DFT results

We ran HSE06+D3 on Zn₂AsBr (I4̄2d) and found that its computed Eg is 2.18 eV.